## amorphous In-Ga oxide (In:Ga = 1:1), Ga atom (bonded to 4 O; 2.99 Å from the defect) at an O vacancy holding one H (charge +1; as H on metal; the missing O was bonded to 1 In and 2 Ga; nearest metals Ga at 1.8 Å, In at 2.0 Å, Ga at 2.7 Å, Ga at 3.0 Å and In at 3.2 Å)
r2SCAN results
remark: such values missed their lab check; a learned potential made the glass
quadrupole interaction constant C_Q of the ⁷¹Ga nucleus: 9.8 MHz
asymmetry η_Q of the quadrupole coupling tensor: 0.70

## Cd1 S1 in F-43m, shear displacement of 1/6[11-2] across the (111) slip plane, twinning-type slip in the glide set, adjacent to an intrinsic stacking fault
LDA on r2SCAN geometries results
remark: not checked against measurements
unstable stacking fault energy γ_usf relative to the perfect crystal, relaxed only along the fault normal: 701 mJ/m²
generalised planar fault energy at full slip, measured from the fault-free crystal, with relaxation restricted to the normal direction: -2.0 mJ/m²

## amorphous Si3N4 film surface with NH2 and NH site densities of 4.3 and 4.3 nm⁻², respectively, reaction N-H* + HfCp(NMe2)3 → N-Hf(C5H5)(NMe2)2* + HNMe2 (HfCp(NMe2)3 = (cyclopentadienyl)tris(dimethylamido)hafnium) at a full inhibitor layer of CF3COOH (bound by CF3COOH + NH2* → C2O2F3* + NH3; 3.4 per nm²), less one molecule per cell,, 1.16 nm² supercell, gas pressure 10 Pa
transition-state theory on r2SCAN+rVV10 results
remark: not checked against measurements; an unconfirmed saddle; its edge-sharing tetrahedra may be unusually reactive; one patch of a glass that a learned potential made; the slab has a lower form; with estimated vibrations
E_a(from adsorbed state, 250 °C) in the Arrhenius rate law: 1.55 eV
log10 of the pre-exponential factor for the reaction from the adsorbed state in s⁻¹ at 250 °C: 8.8
log10 of the rate constant from the adsorbed state in s⁻¹ at 250 °C: -6.1
log10(k_−1/s⁻¹) for the reverse step at 250 °C: 10.7
log10 of the probability of reaction per gas-surface collision at 250 °C: -16.4

## gaseous SiCl2(NH3), name: amminedichlorosilicon
ωB97X-D3(BJ) results
Hirshfeld charge q(Si): 0.11 e
Hirshfeld charge per Cl atom: -0.22 e
Hirshfeld charge on the NH3 ligand: 0.34 e

## Al-substituted rutile TiO2 (8-f.u. supercell, 2 Al_Ti, 1 oxygen vacancy), most energetically favorable configuration examined, (101) film epitaxially constrained to the MoO2 lattice, symmetry P1
DD-PBE0 on r2SCAN+rVV10 geometries results
remark: not checked against measurements
computed band gap: 3.95 eV

## gas-phase ion-pair formation e⁻ + CrO2H(OiPr) → CrO2(OiPr)⁺ (rearranged) + H⁻ + e⁻
B2GP-PLYP-D3(BJ)//ωB97X-D3(BJ) results
remark: not checked against measurements
thermochemical threshold at 0 K: 9.83 eV

## InGaZnO4 in the amorphous phase, O atom (bonded to 2 In and 2 Ga; 3.61 Å from the defect) at an O vacancy holding one H (charge -1; as H on metal; the missing O was bonded to 3 In and 1 Ga; nearest metals In at 1.6 Å, In at 1.8 Å, In at 2.2 Å, Zn at 3.5 Å and Ga at 3.6 Å)
LAK on r2SCAN geometries results
remark: such values missed their lab check; a learned potential made the glass; metals trap two of the electrons, and in HSE06 such forms are almost never as stable as charge +1; the sign means little, as η is near 1
¹⁷O quadrupolar coupling constant C_Q: -1.23 MHz

## dissociation of SiHN(C(CH3)(NCH(CH3)2))(CH(CH3)2)* into iPr-amd* and SiH* on Si-terminated CoSi2(111), iPr-amd: N,N'-diisopropylacetamidinate
rev-vdW-DF2 results
remark: this method missed its lab check
activation energy from the adsorbed reactant: 1.05 eV

## a-InGaZnO (In:Ga:Zn = 3:1:1), O atom (neighbours Zn at 1.95 Å (which has 4 O), In at 2.11 Å (5 O), In at 2.15 Å (6 O), In at 2.20 Å (6 O); 2.27 Å from the defect) at an O vacancy holding one H (charge +1; as H on metal; the missing O was bonded to 1 In and 3 Zn; nearest metals Zn at 2.0 Å, Zn at 2.1 Å, Zn at 2.4 Å, In at 2.5 Å and In at 3.0 Å)
HSE06 on r2SCAN geometries results
remark: such values missed their lab check; a learned potential made the glass; the sign means little, as η is near 1
¹⁷O quadrupolar coupling constant C_Q: 1.95 MHz
asymmetry η_Q of the quadrupole coupling tensor: 0.87

## 0.25 ML O(hcp)/Ru(0001)-(2×2), C atom (in C2H6ClSi; bonded to 3 H and Si; one of 2 alike) of reacted SiMe2Cl2 (split into C2H6ClSi (on O and Ru) and Cl (on Ru)), adsorbed at an areal density of 0.99/nm²
RPBE ΔSCF on r2SCAN+rVV10 geometries results
remark: its lab check passed, but had no case like this; other products may be lower; the hole is probably overscreened in this small cell
binding energy E_b of the carbon 1s level with respect to the Fermi energy after calibration to one experimental line: 284.54 eV

## PbBr2 + Br⁻ channel of DEA to gaseous PbBr3
B2GP-PLYP-D3(BJ)//ωB97X-D3(BJ) results
remark: not checked against measurements
thermochemical threshold at 0 K: -2.41 eV

## gas-phase dissociation Hdmpd → dmpd + H, parent molecule: 2,4-dimethyl-1,3-pentadiene, dmpd: 2,4-dimethylpentadienyl radical
PBE0-D3(BJ)//ωB97X-D3(BJ) results
remark: not checked against measurements
energy required to break the bond at T = 0 K: 3.36 eV

## lone Au atom on a substrate-free h-BN monolayer having a single vacancy at an N site, adsorbed state reached from the upper face, periodic substrate layer of 71 atoms
HSE06+rVV10 on r2SCAN+rVV10 geometries results
HOMO energy referenced to vacuum at the atom-bearing face: -4.87 eV
lowest unoccupied eigenvalue aligned to the electrostatic vacuum potential on the atom's side: -1.94 eV

## bare anatase TiO2(101), surface Ti atom (bonded to 4 O, and to 2 F of the adsorbate; 0.6 Å below the adsorbate-free surface's top heavy atom) beside reacted F2 (split into 2 × F (on Ti)), coverage 0.86 per nm²
HSE06 ΔSCF on r2SCAN+rVV10 geometries results
remark: its lab check passed, but had no case like this; other products may be lower; less sure, as electrons probably drifted into a level that the hole pulls down; less sure for a transition metal in a compound
Ti 2p3/2 relative binding energy (substrate line set to zero): 0.65 eV

## graphene-supported Mg_4 cluster, not reacted with the substrate
rev-vdW-DF2 results
remark: the same calculation in r2SCAN+rVV10 missed its lab check; a larger cell may hold a lower, longer shape
energy of the heaped or upright form less the flat-lying form: -0.26 eV

## gaseous IF3, name: iodine trifluoride
ωB97X-D3(BJ) results
zero-point vibrational energy: 0.161 eV

## hydroxylated monoclinic HfO2(-111) with terminal and bridging OH densities of 2.3 and 2.3 nm⁻² respectively, band of the bend of OH bonded to Hf (one mode per cell) at the reacting site after the step (O)2HfCl2* + H2O → (O)2HfCl(OH)* + HCl (earlier: HfCl4 binds at O-H and loses Cl as HCl, then the grafted group loses Cl as HCl to another O-H), 1.3 nm² per periodic cell
r2SCAN+rVV10 results
remark: not checked against measurements; the product may have lower forms
out-of-plane IR intensity per cell: 17 km/mol

## monoclinic Ga2O3, N-for-O substitution next to an O monovacancy, lowest-energy configuration for each charge state
HSE06 results
remark: not checked against measurements
ΔE^f (q = +1, E_F = E_v, hydrostatic, ΔV/V_0 = -1.5%): 120 meV
ΔE^f (q = +1, E_F = E_v, hydrostatic, ΔV/V_0 = +1.5%): -128 meV
strain-induced shift in formation energy under -2% in-plane biaxial strain on (001), q = +1, E_F = E_VBM: 99 meV
strain-induced shift in formation energy under +2% in-plane biaxial strain on (001), q = +1, E_F = E_VBM: -82 meV
formation energy change ΔE_form at the VBM for defect charge +1 (uniaxial stress ∥ [100], -1% strain): 2 meV
formation energy change ΔE_form at the VBM for defect charge +1 (uniaxial stress ∥ [100], +1% strain): -4 meV

## CuCl⁻ + Cl dissociation channel of electron attachment to an isolated CuCl2 molecule
ωB97M-V//ωB97X-D3(BJ) results
remark: not checked against measurements; the double hybrid and the other functionals disagree
thermochemical threshold at 0 K: 1.26 eV

## Si dangling bond (backed by two Ge and one O) with added S near the interface of HfO2/SiO2 on Si0.75Ge0.25(001) strained to Si, depth 0.4 Å in Si0.75Ge0.25, interface 4 = lower (001) Si0.75Ge0.25 face meeting SiO2
HISS results
remark: one site in one model; shallow levels aren't counted; a lower structure may be missing
q(E_F = E_VBM), Si0.75Ge0.25: 0.00 e
q (E_F at Si0.75Ge0.25 CBM): -1 e

## a-InGaZnO (In:Ga:Zn = 1:1:2), O atom (neighbours Zn at 1.98 Å (which has 4 O), Zn at 2.00 Å (4 O), In at 2.17 Å (6 O), In at 2.22 Å (6 O); 4.87 Å from the defect) at interstitial H (charge 0; as H on metal; nearest metals Zn at 1.7 Å, Zn at 2.0 Å, Ga at 2.6 Å, Ga at 3.3 Å and In at 3.3 Å)
HSE06 on r2SCAN geometries results
remark: a learned potential made the glass; the structure isn't a minimum in HSE06; this form is never the stable one in HSE06
s-projected atomic spin population (PAW sphere): 0.001 electrons
n_p↑ − n_p↓ within the atomic PAW sphere: 0.045 electrons

## CuAu-I Ga0.5Al0.5As, Hf-for-Al substitution, ordered phase of the alloy
r2SCAN results
Q_Bader(Hf), q = +1: 1.84 e
Q_Bader(Hf), q = 0: 1.67 e

## MoCl4 adsorbed on Si-terminated hexagonal MoSi2(10-11)
RPBE//rev-vdW-DF2 results
remark: the same calculation in rev-vdW-DF2 missed its lab check; the surface itself rearranges; some starts fell apart, so it may be short-lived
adsorption energy (negative values indicate binding): -0.78 eV
ΔE_f (vs. Mo(s), HCl(g), H2(g)): -1.47 eV

## cyclo[C(CH2CH3)CH2CH2CH2CH2]* + * → cyclo[C(CH2CH3)CH2CH2CH2CH]* + H* over Rh(111)
optB88-vdW//rev-vdW-DF2 results
remark: the same calculation in rev-vdW-DF2 missed its lab check
activation energy from the adsorbed reactant: 0.24 eV